Simulation summary

amorphous InGaZnO4 generated with a cooling rate of 3 K/ps, O atom (bonded to 2 Ga and 2 Zn at 1.87 to 2.13 Å), no defects, quench #2; HSE06 on r²SCAN geometries (remark: such values missed their lab check; a learned potential made the glass); ¹⁷O quadrupolar coupling constant C_Q: -3.11 MHz